rev-vdW-DF2 with HSE06 band edges predicts that a Si dopant on an O site in t-hafnium oxide (μi = μi(pure element) for every species) (remark: an unsure finite-size correction; not checked against measurements) has an E_form (EF at midgap) of 2.62 eV and an energetically most favorable charge state, Fermi level halfway between VBM and CBM of 6 e.